Compound	Space group	System	Functional	Remark	Result
TaAlSrBaO6	F-43m, cubic	(110) face	r2SCAN	may be polar	surface energy 3.6 J/m²
HfCs6TeF8	Fm-3m, cubic	-	r2SCAN+rVV10	-	density 4.97 g/cm³; energy above competing phases 24 meV/atom; cohesive energy 4.38 eV/atom
ZnBe8Cu2Pt	R3m, rhombohedral	hydrogen at an interstitial site	r2SCAN	-	change of the cell's net moment with one H atom added 0.00 μB
NaSiSe2	P2/c, monoclinic	(010) face	r2SCAN+rVV10	-	surface energy 0.3 J/m²
Ge4Se3S	R3m, rhombohedral	-	r2SCAN+rVV10	-	density 5.18 g/cm³; energy above competing phases 68 meV/atom; cohesive energy 3.62 eV/atom
PbMn2	I4/mmm, tetragonal	-	r2SCAN	-	volume 20 Å³ per atom
Zn2Sr2LiAs3	P63/mmc, hexagonal	-	a fit to the RPA's screening (on r2SCAN's bands)	-	inverse range of the screening 1.20 Å⁻¹
PdAuIn2	Fm-3m	-	r2SCAN	-	bulk modulus 111 GPa
RaSi	P212121	-	r2SCAN	-	density 6.16 g/cm³; energy above competing phases 50 meV/atom; cohesive energy 3.36 eV/atom
NaLiTlMgSbSe4	R3m	-	r2SCAN	-	theoretical band gap 0.8 eV
W3ZrCs2O12	P4332, cubic	-	r2SCAN	-	density 6.41 g/cm³; energy above competing phases 6 meV/atom; cohesive energy 6.24 eV/atom
AlGa2BaLiN4	P42/m, tetragonal	-	r2SCAN+rVV10	-	volume 12 Å³ per atom
Sn5Pt5Ta4	I-4, tetragonal	-	r2SCAN	-	energy of formation -0.6 eV per atom
AlCoV8	P4/mmm, tetragonal	-	r2SCAN	-	largest atomic moment 1.54 μB; magnetisation 0.00 T; size of the spin polarisation at Fermi level 0.00 %; lead of parallel spins over the best other order -25 meV per magnetic atom
PdGa5Al3O14	Cm	-	r2SCAN	-	bulk modulus 176 GPa
orthorhombic TiY2O5	-	-	r2SCAN, with faces that a learned potential relaxed and DFT didn't	-	formation energy of a 5 nm particle, from slabs that a learned potential relaxed and DFT didn't -3.606 eV per atom
CuTi2O	P4/nmm, tetragonal	-	r2SCAN	-	volume 12 Å³ per atom
BiCu16Hg7InSi7Te32	P-42m	-	HSEsol	-	energy of formation -0.2 eV per atom
Pa3AgO8	P-3m1, trigonal	-	r2SCAN+rVV10	-	theoretical least direct gap 1.41 eV
NaBaSb	P-62m	-	r2SCAN	-	bulk modulus 28 GPa
Ru18Ni2Ti9B8	P4/mbm, tetragonal	-	r2SCAN	the magnetic order is undecided	net moment 0.1 μB per atom
Hf2Sc2Ba4O11	C2, monoclinic	-	r2SCAN	-	density 6.65 g/cm³; energy above competing phases 23 meV/atom; cohesive energy 6.70 eV/atom
NaHfTi2N4	R3m	-	r2SCAN	-	volume 11 Å³ per atom
Tc2V2Ti	R-3m, rhombohedral	-	r2SCAN	-	mean energy of a set of vacancies 2.75 eV